surface-bound SiHBr3 on silicon-terminated tetragonal MoSi2(112) by rev-vdW-DF2 → longest Br-Si bond length within the adsorbate 2.23 Å, Si-H bond length within the adsorbate 1.48 Å
surface-bound SiBr4 on silicon-terminated tetragonal WSi2(112) by rev-vdW-DF2 → longest Br-Si bond length within the adsorbate 2.22 Å